Q: What does rev-vdW-DF2 give for copper-doped penta-PdSe2 monolayer, copper on the palladium site, free-standing (remark: a lower bound, as the guest's own compounds aren't counted; not checked against measurements)?
A: The formation energy in charge state 0, Se-rich conditions, with Cu in equilibrium with fcc Cu is 0.56 eV and the formation energy in charge state 0, Pd-rich conditions, with Cu in equilibrium with fcc Cu is 0.94 eV.

Q: What does PBEsol ΔSCF on r2SCAN+rVV10 geometries give for a W atom (bonded to 6 F, and to O of the surface) of intact adsorbed WF6 on pristine monoclinic HfO2(-111) (surface coverage 0.76 nm⁻²) (remark: its lab check passed, but had no case like this; its calibration, in a metal, may not carry over; at best metastable, as a reacted form is lower; less sure, as electrons probably drifted into a level that the hole pulls down; functionals disagree widely; less sure for a transition metal in a compound)?
A: The W 4f7/2 XPS binding energy referred to the vacuum level of the surface before adsorption and calibrated to a single measured peak is 41.98 eV.